DFT results

When anti-ThCr2Si2-type Gd2BiO2 is calculated with r2SCAN meta-GGA, the elongation of the equilibrium crystal habit is 1, the flatness of the equilibrium crystal shape is 1, the relative area of the most exposed facet family in the Wulff construction is 50 %, the weighted surface energy of the Wulff shape is 0.83 J/m^2, the formation energy of a 5 nm nanoparticle is -2.720 eV per atom and the particle sphericity from the Wulff construction is 0.90.
When ThRh2In2 (space group Cmc21) is calculated with r2SCAN meta-GGA, the elongation of the equilibrium crystal habit is 1.01, the flatness of the equilibrium crystal shape is 1.05, the relative area of the most exposed facet family in the Wulff construction is 18 %, the weighted surface energy of the Wulff shape is 1.106 J/m^2, the formation energy of a 5 nm nanoparticle is -0.542 eV per atom and the particle sphericity from the Wulff construction is 0.95.
We ran r2SCAN+rVV10 on Y6SbSe4 (space group Cmcm) and found that its elongation of the equilibrium crystal habit is 1.17, its flatness of the equilibrium crystal shape is 1, its relative area of the most exposed facet family in the Wulff construction is 49 %, its weighted surface energy of the Wulff shape is 0.92 J/m^2, its formation energy of a 5 nm nanoparticle is -1.559 eV per atom and its particle sphericity from the Wulff construction is 0.89.
When Ag2ZnSiTe4 (space group I-4) is calculated with r2SCAN+rVV10, the elongation of the equilibrium crystal habit is 1.11, the flatness of the equilibrium crystal shape is 1, the relative area of the most exposed facet family in the Wulff construction is 65 %, the weighted surface energy of the Wulff shape is 0.429 J/m^2, the formation energy of a 5 nm nanoparticle is -0.091 eV per atom and the particle sphericity from the Wulff construction is 0.92.
We ran r2SCAN+rVV10 on α-MgSO4 (remark: with most of the surface rearranged) and found that its elongation of the equilibrium crystal habit is 1.01, its flatness of the equilibrium crystal shape is 1.606, its relative area of the most exposed facet family in the Wulff construction is 82 %, its weighted surface energy of the Wulff shape is 0.68 J/m^2, its formation energy of a 5 nm nanoparticle is -2.109 eV per atom and its particle sphericity from the Wulff construction is 0.84.
We ran r2SCAN+rVV10 on SnSb2Te3 (space group P-3m1) and found that its elongation of the equilibrium crystal habit is 1, its flatness of the equilibrium crystal shape is 1.85, its relative area of the most exposed facet family in the Wulff construction is 45 %, its weighted surface energy of the Wulff shape is 0.29 J/m^2, its formation energy of a 5 nm nanoparticle is -0.064 eV per atom and its particle sphericity from the Wulff construction is 0.858.
We ran r2SCAN meta-GGA on Ba2CoO4 (space group Pnma) and found that its elongation of the equilibrium crystal habit is 1.02, its flatness of the equilibrium crystal shape is 1.16, its relative area of the most exposed facet family in the Wulff construction is 24 %, its weighted surface energy of the Wulff shape is 0.71 J/m^2, its formation energy of a 5 nm nanoparticle is -2.196 eV per atom and its particle sphericity from the Wulff construction is 0.923.
We ran r2SCAN meta-GGA on Fe4Co5 (space group I4/mmm) and found that its elongation of the equilibrium crystal habit is 1.03, its flatness of the equilibrium crystal shape is 1, its weighted surface energy of the Wulff shape is 2.652 J/m^2, its formation energy of a 5 nm nanoparticle is 0.092 eV per atom and its particle sphericity from the Wulff construction is 0.95.